| crystal | system | functional | remark | C_Q (e²qQ/h) of ¹⁷O [MHz] |
|---|---|---|---|---|
| low-density a-InGaZnO4 (ρ = 5.24 g/cm³) | O atom (bonded to 2 In and 1 Ga; 3.92 Å from the defect) at interstitial H (charge -1; as H on metal; nearest metals In at 1.8 Å, Zn at 2.7 Å, Zn at 2.7 Å, Ga at 2.9 Å and Ga at 3.3 Å) | LAK on r²SCAN geometries | such values missed their lab check; a learned potential made the glass; usually not the lowest form at this charge | 4.91 |